DFT results

DFT (r2SCAN) run on FePd6Sb [P4/mmm], 121Sb Mössbauer spectrum finished: isomer shift against InSb (Sb) = 0.63 mm/s, quadrupole coupling (Sb) = -0.65 mm/s, field gradient Vzz (Sb) = 1.48 ×10²¹ V/m², field gradient's asymmetry (Sb) = 0.00
hybrid DFT (HSE06) run on monoclinic NaCuSO4F [#15] finished: calculated band gap = 4.36 eV